1. Zr3Ge3N8 in R3, rhombohedral, point defect V_Ge^{0}, 28-atom cell: GGA-PBE (remark: doubtful) total spin magnetic moment of the cell 4 μ_B
2. SiC in R3m, neutral C vacancy, under +2% of biaxial strain in the (111) plane, 54-atom cell: GGA-PBEsol (remark: doubtful) total spin magnetic moment of the cell 0.218 μ_B, maximum spin magnetic moment on a single atom 0.018 μ_B
3. IrCo2Ni3Al6 in Fmmm, orthorhombic, point defect Rh_Ni (8-fold site), 1 in 6: revTPSS (remark: doubtful) total spin magnetic moment of the cell 3.229 μ_B, maximum spin magnetic moment on a single atom 0.811 μ_B
4. cesium dichloroiodide (CsICl2) in R-3m, rhombohedral, point defect S_I, 1 in 8: PBE+D3(BJ) total spin magnetic moment of the cell 1 μ_B, maximum spin magnetic moment on a single atom 0.732 μ_B
5. GeSi3O8 in P-4, Al substituting for Si (site 2 of 2), 1 in 6: r2SCAN meta-GGA total spin magnetic moment of the cell 1 μ_B, maximum spin magnetic moment on a single atom 0.162 μ_B
6. BaPbSn2F8, point defect V_F^{0} (site 4 of 4) in a sheet, 24-atom cell: GGA-PBEsol total spin magnetic moment of the cell 1 μ_B, maximum spin magnetic moment on a single atom 0.916 μ_B
7. demicheleite-(Cl) (BiSCl) in Pnma, neutral Cl vacancy, 24-atom cell: DFT-LDA (remark: doubtful) total spin magnetic moment of the cell 0.203 μ_B, maximum spin magnetic moment on a single atom 0.043 μ_B
8. LiSrN in P42/mmc, tetragonal, point defect N_i^{0}, 24-atom cell: GGA-PBE total spin magnetic moment of the cell 1 μ_B, maximum spin magnetic moment on a single atom 0.150 μ_B